DFT results

With r²SCAN+rVV10, we obtain for N2O adsorbed on α-cristobalite SiO2(101) with 4.9 F per nm² (coverage 0.61 per nm², intact) a min. nonbonded d(O···Si), O in adsorbate, Si in surface of 3.37 Å, a maximum change in N–O bond length upon adsorption of 0.004 Å and a maximum change in N–N bond length upon adsorption of -0.002 Å.